First-principles data

1. wurtzite ZnSe (space group P63mc): r2SCAN r2SCAN gap without the coupling 1.92 eV; vs experimental value: band gap 2.83 eV (wurtzite, 300 K, direct)
2. Ba5Al3F19 (space group I4/m): r2SCAN r2SCAN gap without the coupling 7.94 eV
3. ZrS4Cl6 (space group No. 2): r2SCAN r2SCAN gap without the coupling 1.57 eV
4. C20H15NS (space group No. 4): r2SCAN r2SCAN gap without the coupling 2.72 eV